Computed values

| Crystal | Space group | Case | Method | Remark | Result |
|---|---|---|---|---|---|
| HfV<sub>3</sub>Al<sub>2</sub>C<sub>2</sub> | P3m1 | - | SCAN+rVV10 | - | density of states within about 0.4 eV of the Fermi level 0.501 states/eV per atom |
| Mo5Se8Te2 | - | neutral Te-on-Se antisite (site 4 of 8) in a sheet, 30-atom cell | r²SCAN+rVV10 | doubtful | electron affinity 3.90 eV |